According to PBEsol, VTa3Si4 in Pmm2 has a DOS within ~0.2 eV of E$_F$ of 0.419 states/eV per atom.
According to PBE+D3(BJ), hexagonal VScTe$_4$ in P-6m2, no. 187 has a DOS within ~0.2 eV of E$_F$ of 0.556 states/eV per atom, a spin polarization P close to the Fermi level of -7.05 % and a maximum spin magnetic moment on a single atom of 0.968 μB.
According to PBEsol, a freestanding sheet of PtPdAsI (+2% biaxial strain in its plane) has a DOS within ~0.2 eV of E$_F$ of 0.375 states/eV per atom, an energy relative to the unstrained structure of 9.653 meV/atom and an avg. in-plane σ$_{2D}$ (tension > 0) of 2.350 N/m.
At the PBE level, cubic LaLu$_3$B in Pm-3m, no. 221 shows a DOS within ~0.2 eV of E$_F$ of 1.195 states/eV per atom.
At the WC level, rhombohedral FeTi$_2$ScO$_6$ in R3, no. 146 shows a DOS within ~0.2 eV of E$_F$ of 0.371 states/eV per atom, a spin polarization P close to the Fermi level of -99.20 % and a maximum spin magnetic moment on a single atom of 3.334 μB.
According to PBEsol, trigonal MoHfN$_2$ in P-3m1, no. 164 (+1.6% biaxial strain in the (11-20) plane) has a DOS within ~0.2 eV of E$_F$ of 0.279 states/eV per atom and a ⟨v$_F$⟩ of 3.553 10⁵ m/s.
At the r²SCAN level, trigonal HfTe$_2$ (hafnium ditelluride) in P-3m1, no. 164 shows a DOS within ~0.2 eV of E$_F$ of 0.222 states/eV per atom and a ⟨v$_F$⟩ of 4.734 10⁵ m/s.
At the PBE level, rhombohedral ordered Hf$_{0.6}$Ti$_{0.4}$N in R-3m, no. 166 (-1% uniaxial strain along [0001]) shows a DOS within ~0.2 eV of E$_F$ of 0.353 states/eV per atom, an energy relative to the unstrained structure of 1.181 meV/atom and a longitudinal stress in uniaxial tension (+) or compression (−) of -3.351 GPa.
At the r²SCAN level, tetragonal Ni$_2$La$_3$B$_2$N$_3$ in I4/mmm, no. 139 shows a DOS within ~0.2 eV of E$_F$ of 0.351 states/eV per atom.
At the LDA level, orthorhombic MnCrTe$_2$ in Pnnm, no. 58 (+1.5% biaxial strain in the (001) plane, other dimensions held) shows a DOS within ~0.2 eV of E$_F$ of 0.778 states/eV per atom, a maximum spin magnetic moment on a single atom of 3.050 μB, an energy relative to the unstrained structure of 3.142 meV/atom and a ⟨σ$_∥$⟩ (tension positive) of 1.982 GPa.
According to PBE, tetragonal SnFe$_4$Ti$_2$C in P4/mmm, no. 123 (remark: doubtful) has a DOS within ~0.2 eV of E$_F$ of 0.302 states/eV per atom.
According to PBEsol, hexagonal MoTiLi$_2$O$_4$ in P-6m2, no. 187 (on the lattice of Li2HfMoO4) has a DOS within ~0.2 eV of E$_F$ of 0.663 states/eV per atom and a spin polarization P close to the Fermi level of -23.69 %.